Within r²SCAN+rVV10, CsSnBr₂Cl [Pnma, orthorhombic] is found to have an EST(h⁺) of 0.91 eV and a position of the hole polaron level relative to the valence band edge of 2.21 eV.
Within r2SCAN, calcia is found to have an EST(h⁺) of 0.18 eV and a position of the hole polaron level relative to the valence band edge of 1.09 eV.
Cs3InI4 [R3m] was studied in r²SCAN+rVV10, where its EST(h⁺) equals 0.78 eV and its position of the hole polaron level relative to the valence band edge equals 1.92 eV.
Within r²SCAN+rVV10, zirconium phosphite [P3̄m1, trigonal] is found to have an EST(h⁺) of 0.50 eV and a position of the hole polaron level relative to the valence band edge of 1.72 eV.
SbAsO4 [P21/m] was studied in r²SCAN+rVV10, where its EST(h⁺) equals 0.35 eV and its position of the hole polaron level relative to the valence band edge equals 1.26 eV.
Within r2SCAN, YTiO₃Br [C2/m, monoclinic] is found to have an EST(h⁺) of 0.56 eV and a position of the hole polaron level relative to the valence band edge of 1.69 eV.
X1 phase yttrium monosilicate was studied in r2SCAN, where its EST(h⁺) equals 0.96 eV and its position of the hole polaron level relative to the valence band edge equals 2.61 eV.
beta-lithium sulphate [P2₁/c, monoclinic] was studied in r2SCAN, where its EST(h⁺) equals 1.14 eV and its position of the hole polaron level relative to the valence band edge equals 2.71 eV.
TiSnF₆ [P1̄, triclinic] was studied in r²SCAN+rVV10, where its EST(h⁺) equals 1.18 eV and its position of the hole polaron level relative to the valence band edge equals 2.59 eV.
Within r2SCAN, orthorhombic sodium fluoborate is found to have an EST(h⁺) of 2.21 eV and a position of the hole polaron level relative to the valence band edge of 6.72 eV.
SrHf(BO₃)₂ [R3̄, rhombohedral] was studied in r²SCAN+rVV10, where its EST(h⁺) equals 0.88 eV and its position of the hole polaron level relative to the valence band edge equals 2.26 eV.
Rb₂CaMgCl₆ [P3̄m1, trigonal] was studied in r²SCAN+rVV10, where its EST(h⁺) equals 0.94 eV and its position of the hole polaron level relative to the valence band edge equals 2.80 eV.